First-principles data

When Sn₄C₃Ge (P3m1, #156) is calculated with rev-vdW-DF2, the ΔEf is 0.75 eV per atom. When TaVCrC (P-3m1) is calculated with PET-OMat-S (machine-learned potential), the ΔEf is -0.13 eV per atom. When YNbO₄ (P4/nbm, #125) is calculated with DFT-PBEsol, the ΔEf is -3.24 eV per atom. We ran DFT-PBEsol on LiBe₂CdGe (P4/nmm, #129) (remark: doubtful: it includes the strain energy of another functional's geometry) and found that its ΔEf is 0.31 eV per atom.